rhombohedral MnCo5Ga2 in R-3m by r²SCAN → mass density 8.80 g/cm^3, energy above the lowest-energy combination of other phases -26 meV atom⁻¹, cohesive energy of the solid 4.26 eV atom⁻¹, Fermi-level density of states 0.33 per eV per atom
tetragonal PdAu6Zn2 in P42/mnm by r²SCAN → mass density 15.93 g/cm^3, energy above the lowest-energy combination of other phases 29 meV atom⁻¹, cohesive energy of the solid 3.24 eV atom⁻¹, Fermi-level density of states 0.25 per eV per atom
hexagonal Ta2CrB6 in P6/mmm by r2SCAN+rVV10 → mass density 10.15 g/cm^3, energy above the lowest-energy combination of other phases 31 meV atom⁻¹, cohesive energy of the solid 7.09 eV atom⁻¹, Fermi-level density of states 0.20 per eV per atom
cubic cadmium thioindate in Fd-3m by r2SCAN+rVV10 → mass density 4.86 g/cm^3, energy above the lowest-energy combination of other phases -43 meV atom⁻¹, cohesive energy of the solid 3.52 eV atom⁻¹; vs experiment: density = 4.85 g/cm³ (cadmoindite, given as specific gravity)
trigonal V4CrRu in P3m1 by r²SCAN → mass density 7.69 g/cm^3, energy above the lowest-energy combination of other phases 40 meV atom⁻¹, cohesive energy of the solid 4.95 eV atom⁻¹, Fermi-level density of states 0.58 per eV per atom
monoclinic Sr15CaNb8O24N8 in Cm by r²SCAN → mass density 5.22 g/cm^3, energy above the lowest-energy combination of other phases 8 meV atom⁻¹, cohesive energy of the solid 6.02 eV atom⁻¹
LiAlSe2 in I-42d by r2SCAN+rVV10 → mass density 3.48 g/cm^3, energy above the lowest-energy combination of other phases -92 meV atom⁻¹, cohesive energy of the solid 3.94 eV atom⁻¹
orthorhombic CaYO(BO3) in Pnma by r²SCAN → mass density 3.77 g/cm^3, energy above the lowest-energy combination of other phases -8 meV atom⁻¹, cohesive energy of the solid 6.78 eV atom⁻¹
orthorhombic NaNpO4 in Cmmm by r²SCAN → mass density 6.30 g/cm^3, energy above the lowest-energy combination of other phases 68 meV atom⁻¹, cohesive energy of the solid 5.34 eV atom⁻¹
orthorhombic SnGeSe2 in Pmc21 by r2SCAN+rVV10 → mass density 5.72 g/cm^3, energy above the lowest-energy combination of other phases 22 meV atom⁻¹, cohesive energy of the solid 3.55 eV atom⁻¹
cubic Tb3Cu20Sb11 in F-43m by r²SCAN → mass density 8.57 g/cm^3, energy above the lowest-energy combination of other phases 63 meV atom⁻¹, Fermi-level density of states 0.36 per eV per atom
tetragonal Ba2IrO4 in I4/mmm by r2SCAN+rVV10 → mass density 8.31 g/cm^3, energy above the lowest-energy combination of other phases 7 meV atom⁻¹, cohesive energy of the solid 5.54 eV atom⁻¹, Fermi-level density of states 0.35 per eV per atom
triclinic CuPd16Se31 in P1 by r²SCAN → mass density 7.08 g/cm^3, energy above the lowest-energy combination of other phases 42 meV atom⁻¹, cohesive energy of the solid 3.36 eV atom⁻¹, Fermi-level density of states 0.22 per eV per atom
orthorhombic ScFe2Si2 in Pbcm by r²SCAN → mass density 5.37 g/cm^3, energy above the lowest-energy combination of other phases -45 meV atom⁻¹, cohesive energy of the solid 5.11 eV atom⁻¹
triclinic Cu9Co3B8O24 in P1 by r2SCAN+U → mass density 4.59 g/cm^3, energy above the lowest-energy combination of other phases 53 meV atom⁻¹
orthorhombic CaBiVO5 in Pbca by r2SCAN+U → mass density 5.31 g/cm^3, energy above the lowest-energy combination of other phases -37 meV atom⁻¹
NaFeO2 in Pna21 by r2SCAN+U → mass density 3.39 g/cm^3; vs experiment: density = 3.36 g/cm³ (β, orthorhombic, calculated from X-ray cell)
delafossite AgScO2 by r²SCAN → mass density 5.57 g/cm^3, energy above the lowest-energy combination of other phases -31 meV atom⁻¹, cohesive energy of the solid 5.63 eV atom⁻¹
trigonal discandium carbide in P-3m1 by r²SCAN → mass density 3.13 g/cm^3, energy above the lowest-energy combination of other phases 26 meV atom⁻¹, cohesive energy of the solid 5.78 eV atom⁻¹, Fermi-level density of states 0.44 per eV per atom
Na3CrF6 in P21/c by r2SCAN+rVV10 → mass density 3.28 g/cm^3, energy above the lowest-energy combination of other phases -41 meV atom⁻¹, cohesive energy of the solid 4.37 eV atom⁻¹
monoclinic Cu2MgSiSeS3 in Cm by r²SCAN → mass density 3.80 g/cm^3, energy above the lowest-energy combination of other phases 15 meV atom⁻¹, cohesive energy of the solid 3.99 eV atom⁻¹
Y3S2 in R-3m by r²SCAN → mass density 4.55 g/cm^3, energy above the lowest-energy combination of other phases -5 meV atom⁻¹, cohesive energy of the solid 5.48 eV atom⁻¹, Fermi-level density of states 0.35 per eV per atom
tetragonal HfSiP in P4/nmm by r2SCAN+rVV10 → mass density 7.93 g/cm^3, cohesive energy of the solid 5.86 eV atom⁻¹, Fermi-level density of states 0.283 per eV per atom
orthorhombic ZnInAsTe in Pmn21 by r2SCAN+rVV10 → mass density 5.65 g/cm^3, cohesive energy of the solid 2.91 eV atom⁻¹
monoclinic K8Li8Pb7TaF48 in C2 by PBE0 → mass density 3.97 g/cm^3, energy above the lowest-energy combination of other phases 21 meV atom⁻¹
monoclinic tellurium pentoxide in P21 by r²SCAN → mass density 5.62 g/cm^3, energy above the lowest-energy combination of other phases -9 meV atom⁻¹, cohesive energy of the solid 3.68 eV atom⁻¹; vs experiment: density = 5.69 g/cm³
hexagonal InAl2N3 in P63mc by r²SCAN → mass density 4.84 g/cm^3, energy above the lowest-energy combination of other phases 115 meV atom⁻¹, cohesive energy of the solid 5.00 eV atom⁻¹
tetragonal Mg7Hg8SnSi16As32 in I-4 by r2SCANh → mass density 5.18 g/cm^3, energy above the lowest-energy combination of other phases 39 meV atom⁻¹
monoclinic Y5Pt2O12 in C2/m by r²SCAN → mass density 6.77 g/cm^3, energy above the lowest-energy combination of other phases 33 meV atom⁻¹, cohesive energy of the solid 6.27 eV atom⁻¹, Fermi-level density of states 0.29 per eV per atom
wurtzite beryllium monoxide in P63mc by r2SCAN+rVV10 → mass density 3.03 g/cm^3, energy above the lowest-energy combination of other phases -2986 meV atom⁻¹, cohesive energy of the solid 6.37 eV atom⁻¹; vs experiment: density = 2.9 g/cm³ (discontinuous fibre), cohesive energy = 282.8 kcal/mol
hexagonal Cu2HfSn in P63/mmc by r²SCAN → mass density 10.63 g/cm^3, energy above the lowest-energy combination of other phases -3 meV atom⁻¹, cohesive energy of the solid 4.57 eV atom⁻¹, Fermi-level density of states 0.20 per eV per atom
monoclinic V32N3 in P2/m by r²SCAN → mass density 6.30 g/cm^3, energy above the lowest-energy combination of other phases 6 meV atom⁻¹, cohesive energy of the solid 4.97 eV atom⁻¹, Fermi-level density of states 1.09 per eV per atom; vs experiment: V16N1.5 (alloy, tetragonal, P42/mnm): density = 6 g/cm³ (X-ray density, X-ray diffraction)